According to r2SCAN, Ag2ZnSiO4 in P2_1 has an electron DOS mass of 0.40 m_0, a valence-band DOS effective mass of 9.75 m_0, a smallest vertical gap to the next band up among states near the conduction band edge of 3.07 eV, an electron effective mass in the lightest direction of 0.30 m_0, a m*_e along the heaviest axis of 0.51 m_0 and an energy separation between the CBM and the opposite-spin conduction band edge of 0.00 eV.
At the r2SCAN level, GeSi2O6 in P212121 shows an electron DOS mass of 0.63 m_0, a valence-band DOS effective mass of 8.73 m_0, a smallest vertical gap to the next band up among states near the conduction band edge of 0.00 eV, an electron effective mass in the lightest direction of 0.56 m_0, a m*_e along the heaviest axis of 0.82 m_0 and an energy separation between the CBM and the opposite-spin conduction band edge of 0.00 eV.
According to r2SCAN+rVV10, without spin-orbit coupling, at 300 K, Pb12Bi2Se15 in I4/m has an electron DOS mass of 0.86 m_0 and a valence-band DOS effective mass of 0.74 m_0.
At the r2SCAN+rVV10, without spin-orbit coupling, at 300 K level, GeSiAs2 in R3m shows an electron DOS mass of 0.70 m_0 and a valence-band DOS effective mass of 0.41 m_0.
According to r2SCAN+U, without spin-orbit coupling, at 300 K, KTl3Cu4O4 in C2 has an electron DOS mass of 0.46 m_0 and a valence-band DOS effective mass of 5.61 m_0.
According to a calculation of effective masses (r2SCAN on HSE06's structure, without spin-orbit coupling), Ti3SnO8 in P-4m2 has an electron DOS mass of 1.72 m_0, a valence-band DOS effective mass of 7.16 m_0, a mean hole effective mass m_h* of 3.56 m_0, a smallest vertical gap to the next band up among states near the conduction band edge of 0.30 eV, an electron effective mass in the lightest direction of 0.53 m_0 and an energy separation between the CBM and the opposite-spin conduction band edge of 0.00 eV.
At the a calculation of effective masses (r2SCAN on HSE06's structure, without spin-orbit coupling) level, Zn3Se2Cl2 in P-4m2 shows an electron DOS mass of 0.24 m_0, a valence-band DOS effective mass of 4.48 m_0, a mean hole effective mass m_h* of 0.91 m_0, a smallest vertical gap to the next band up among states near the conduction band edge of 1.16 eV, an electron effective mass in the lightest direction of 0.23 m_0 and a m*_e along the heaviest axis of 0.28 m_0.
At the r2SCAN level, BaY6Si3B6O24F2 in P3m1 shows an electron DOS mass of 1.04 m_0, a valence-band DOS effective mass of 24.06 m_0, a smallest vertical gap to the next band up among states near the conduction band edge of 0.29 eV, an electron effective mass in the lightest direction of 0.84 m_0, a m*_e along the heaviest axis of 1.32 m_0 and an energy separation between the CBM and the opposite-spin conduction band edge of 0.00 eV.
At the r2SCAN level, CsV4S8 in C2 shows an electron DOS mass of 3.77 m_0, a valence-band DOS effective mass of 5.57 m_0, a smallest vertical gap to the next band up among states near the conduction band edge of 0.06 eV, an electron effective mass in the lightest direction of 1.00 m_0, an energy separation between the CBM and the opposite-spin conduction band edge of 0.00 eV and an energy separation to the next conduction band at the CBM of 0.15 eV.
At the r2SCAN, without spin-orbit coupling, at 300 K level, TaRuP in F-43m shows an electron DOS mass of 0.63 m_0 and a valence-band DOS effective mass of 2.61 m_0.
At the a calculation of effective masses (r2SCAN on HSE06's structure, without spin-orbit coupling) level, Zn8Se7S in F-43m shows an electron DOS mass of 0.14 m_0, a valence-band DOS effective mass of 2.03 m_0, a mean hole effective mass m_h* of 0.68 m_0, a smallest vertical gap to the next band up among states near the conduction band edge of 1.09 eV, an electron effective mass in the lightest direction of 0.14 m_0 and a m*_e along the heaviest axis of 0.14 m_0.
At the r2SCAN, without spin-orbit coupling, at 300 K level, Si in Imma shows an electron DOS mass of 0.77 m_0 and a valence-band DOS effective mass of 0.57 m_0.
According to r2SCAN, Cd2Hf2(CN2)3N2 in R-3m has an electron DOS mass of 1.20 m_0, a valence-band DOS effective mass of 5.29 m_0, a smallest vertical gap to the next band up among states near the conduction band edge of 0.36 eV, an electron effective mass in the lightest direction of 0.64 m_0, a m*_e along the heaviest axis of 3.46 m_0 and an energy separation between the CBM and the opposite-spin conduction band edge of 0.00 eV.
At the r2SCAN+rVV10, without spin-orbit coupling, at 300 K level, RhSiSe in P21/c shows an electron DOS mass of 1.41 m_0 and a valence-band DOS effective mass of 1.12 m_0.
According to r2SCAN+rVV10, without spin-orbit coupling, at 300 K, HgSe in Pnma has an electron DOS mass of 0.96 m_0 and a valence-band DOS effective mass of 3.01 m_0.
According to r2SCAN, Sr2MgTeO6 in R-3m has an electron DOS mass of 0.50 m_0, a valence-band DOS effective mass of 2.13 m_0, a smallest vertical gap to the next band up among states near the conduction band edge of 0.84 eV, an electron effective mass in the lightest direction of 0.50 m_0, a m*_e along the heaviest axis of 0.53 m_0 and an energy separation between the CBM and the opposite-spin conduction band edge of 0.00 eV.